First-principles data

| Formula | Symmetry | System | Functional | Remark | Mean density of states in a window of roughly ±0.2 eV centred on EF [states/eV per atom] |
|---|---|---|---|---|---|
| hexagonal Pd2Ge | P-62m | (10-10) surface, 5.8 Å film | rev-vdW-DF2 | - | 0.323 |
| SnCu | - | (10-10) film, about 11 Å thick | RPBE | doubtful | 0.477 |